Calculated properties

## Li₁₃Cr₅O₁₈ (Fddd)
r2SCAN+U+rVV10 results
heat of formation: -2.13 eV atom⁻¹

## ZnNiF5 (C2/c)
r2SCAN+U results
heat of formation: -2.12 eV atom⁻¹

## EuTaCN (R3m)
r2SCAN results
heat of formation: -0.87 eV atom⁻¹

## MgAl2S4 (Fd-3m)
HSEsol results
heat of formation: -1.37 eV atom⁻¹

## CuMn₂Cl₆ (C2/m)
PBE results
heat of formation: -0.92 eV atom⁻¹

## Th₃Fe (Cmcm)
LDA results
heat of formation: -0.11 eV atom⁻¹

## CaEu₃Ni₄ (P3m1)
r2SCAN results
heat of formation: -0.13 eV atom⁻¹

## CrVWO₆ (P4₂nm)
r2SCAN results
heat of formation: -2.47 eV atom⁻¹

## KLaTiTcO₆ (P1)
r2SCAN results
heat of formation: -2.80 eV atom⁻¹

## NiMnSnO₄ (Imma)
r2SCAN+U results
heat of formation: -1.65 eV atom⁻¹

## ThAsN (P4/nmm)
r2SCAN results
heat of formation: -1.50 eV atom⁻¹

## Mn₂ZrSn (Fm3̄m)
r2SCAN+rVV10 results
heat of formation: -0.24 eV atom⁻¹

## LiF₅ (R3m)
PBE results
heat of formation: -0.97 eV atom⁻¹

## Ta2FeB2 (P4/mbm)
r2SCAN results
heat of formation: -0.72 eV atom⁻¹

## CsHgCl₃ (P4/mbm)
HSE06 results
heat of formation: -1.31 eV atom⁻¹

## Rb₂SeCl₆ (Fm3̄m)
r2SCAN+rVV10 results
heat of formation: -1.41 eV atom⁻¹

## Ba₂CuOsO₆ (I4/mmm)
r2SCANh results
heat of formation: -1.94 eV atom⁻¹

## Na₂Mn₄Cl₁₁ (C2/m)
r2SCAN+U results
heat of formation: -1.62 eV atom⁻¹

## Na₂Fe₃As₄ (Ibam)
r2SCAN results
heat of formation: -0.25 eV atom⁻¹

## V₂Fe₄ZnGe (P4/mmm)
r2SCAN results
heat of formation: -0.02 eV atom⁻¹

## NaWN₂ (P6₃/mmc)
r2SCAN results
heat of formation: -0.54 eV atom⁻¹

## MnCuAl5 (Cmc21)
r2SCAN results
heat of formation: -0.12 eV atom⁻¹

## ScNiSi3 (Cmmm)
PBE results
heat of formation: -0.63 eV atom⁻¹

## NaAg₂SI (Amm2)
r2SCAN+rVV10 results
heat of formation: -0.59 eV atom⁻¹

## LuW₅B₄ (Pmmn), ISPIN = 1
r2SCAN results
heat of formation: -0.39 eV atom⁻¹

## L21 Pd₂HfGa
PBE results
heat of formation: -0.72 eV atom⁻¹

## MnFe2B3 (P21/c)
r2SCAN results
heat of formation: -0.33 eV atom⁻¹

## vanadium monoxide (VO) (Pm3̄m), ISPIN = 1
PBE results
heat of formation: -1.99 eV atom⁻¹
experimental value: VO (face-centred cubic, Fm-3m): formation enthalpy = -431.8 kJ/mol (298 K)

## Hg₂MoO₅ (P1̄)
r2SCAN results
heat of formation: -1.25 eV atom⁻¹

## LuTaOs₂Si (P4/mbm)
PBE results
heat of formation: -0.32 eV atom⁻¹

## BaAuBi (P6₃/mmc)
HSE06 results
heat of formation: -0.90 eV atom⁻¹

## WBe₃B₂ (P6/mmm)
r2SCAN results
heat of formation: 0.02 eV atom⁻¹